According to DFT-r2SCAN, Ga$_2$MgPd$_2$Zn$_2$ in R-3m has an interband ε2 (3 eV) of 13 and an interband ε2 (5 eV) of 5.2. According to DFT-r2SCAN, Al$_2$CaPtSi in I4mm has a bulk modulus of 100 GPa. At the DFT-r2SCAN level, CGeTa$_3$ in Cmcm shows a states at the Fermi level per eV per atom of its element (Ta 5d) of 0.50, a states at the Fermi level per eV per atom of its element (Ge 4s) of 0.009, a states at the Fermi level per eV per atom of its element (Ge 4p) of 0.11 and a states at the Fermi level per eV per atom of its element (C 2p) of 0.11. According to DFT-r2SCAN, CrSn$_2$Zr$_6$ in P-62m has a sizes of spin moments (with spin-orbit coupling, Cr) of 2.74 μB. At the DFT-r2SCAN level, HfLaO$_6$Ta in P-31c shows an electron mass (in the ab plane) of 2.3 m_e and an electron mass (along c) of 12 m_e. According to DFT-r2SCAN, NbNi$_4$V in C2/m has a states at the Fermi level of 0.68 per eV per atom. At the DFT-r2SCAN level, BaInSi in P63/mmc shows an absorption of a small sphere in water (400 to 700 nm) of 12 μm²/μm³ and an absorption of a small sphere in water (700 to 1350 nm) of 6.6 μm²/μm³. According to DFT-r2SCAN, O$_3$RuSr in R-3c has a permittivity at 633 nm (ε1) of 2.6 and a permittivity at 633 nm (ε2) of 3.7.